DFT results

Crystal, Symmetry, Case, Method, Remark, Result, experimental value
orthorhombic Cd3 Se2 Te3 Zn2, "Imm2, #44", ε_biax = -2% in the (010) plane, HSE12+SOC, -, average volume per atom 29.3 A^3/atom, -
CrB-type tantalum monoboride, -, +1.5% uniaxial strain parallel to [001], HSE06, -, wavenumber of the lowest-lying optical phonon at the Brillouin zone centre (negative if imaginary) 165.3 1/cm, -
NaBO2, Cmc21, -3% uniaxial strain along [010], HSE06, without LO-TO splitting, highest optical phonon frequency at Γ 1489 1/cm, -
trigonal C1 Si3, "P-3m1, #164", -, HSE06, -, calculated electronic band gap 0.00 eV, -
cubic Sr₂Ge (distrontium germanide), "Fm-3m, #225", -, LDA, -, formation energy per atom -0.54 eV/atom, -
monoclinic Se2 Sn1 Te2 Ti1, "C2, #5", -, PBEsol, -, maximum zone-centre vibrational frequency of the computational cell 343.4 1/cm, -
Sr4La2AlInO2, I4/mmm, -, HISS, -, density of states N(E) averaged over approximately E_F ± 0.2 eV 0.108 states/eV per atom, -
tetragonal Bi1 Hf1 Mg1, "P4/nmm, #129", -, PET-OMat-S (machine-learned potential), without LO-TO splitting, highest optical phonon frequency at Γ 229 1/cm, -
orthorhombic As1 Au1 Cs2, "Cmcm, #63", ε_biax = -0.75% in the (001) plane, PBEsol, doubtful, static dielectric constant κ 14.6, -
monoclinic Cd2 S1 Se1 Te2 Zn2, "Pm, #6", -, r2SCAN, without LO-TO splitting, highest optical phonon frequency at Γ 267 1/cm, -
triclinic Al2 O11 Si2 Sn2, "P-1, #2", -, SCAN+rVV10, doubtful: the cell and its end members may not have kept one structure, energy relative to the composition-weighted average of Al₂Si₄O₁₁ and Al₂Sn₄O₁₁ in their P-1 forms 153.8 meV/atom, -
monoclinic Ga1 H5 Sr1, "P2₁, #4", -, DD-RSH-CAM, -, "calculated direct gap E_g,dir 5.179 eV", -
CaZrSn2O7, C2, -, PBEsol, doubtful, harmonic average of the effective mass of holes over crystal directions 4.216 m_0, -
hexagonal Al4 Ca3 Cd2, "P-62m, #189", -, WC, doubtful, density of states N(E) averaged over approximately E_F ± 0.2 eV 0.447 states/eV per atom, -
trigonal Al1 O6 Sc1 W1, "P-31c, #163", -, BEEF-vdW, -, formation energy per atom -2.80 eV/atom, -
ilmenite nickel titanium trioxide, -, -1.5% uniaxial strain parallel to [0001], PBEsol+U, not the ground state, highest spin magnetic moment among all atomic sites 1.785 μB, "unstrained NiTiO3 (trigonal, R-3): ordered moment = 2.2 μB (for Ni, 4.2 K)"
BeCd2ZnSe4, R3m, -, r2SCAN, doubtful, c-axis phonon thermal conductivity κ_ph at T = 300 K 1.958 W m-1 K-1, -
LiCa2AgBr6, R3, +1.5% uniaxial strain along [1-100], PBEsol, -, average volume per atom 27.8 A^3/atom, -
Co2B, I4/mcm, +1.6% biaxial strain in the (001) plane, PBEsol+DMFT, -, highest long-lived on-site d-electron moment in the paramagnetic (PM) phase 0.478 μB; largest equal-time local magnetic moment of any d shell 1.503 μB; mass enhancement m*/m 1.816, -
monoclinic Cd2 Cs2 Po2 S1, "C2/m, #12", +1% uniaxial strain parallel to [001], HSE06, -, average volume per atom 40.4 A^3/atom, -
orthorhombic Ge2 Hf1 La2 Zr1, "Immm, #71", -, PET-OMat-S (machine-learned potential), -, bulk modulus K 61 GPa, -
rhombohedral TaS₂ (tantalum disulphide), "R-3m, #166", ε_biax = -0.8% in the (0001) plane, rVV10, -, wavenumber of the lowest-lying optical phonon at the Brillouin zone centre (negative if imaginary) 209.2 1/cm, -
trigonal C3 Ge1 Mo1 Ti1, "P3m1, #156", "+1.6% biaxial strain in (0001), no Poisson relaxation", r2SCAN, -, mean nearest-neighbour distance 2.028 Å; d_min(Ge–first shell) 2.000 Å; d_max from Ge to its first coordination shell 2.114 Å, -
HfSSe, P3m1, at 8 GPa, r2SCAN+D3(BJ)+SOC, -, average volume per atom 20.5 A^3/atom, -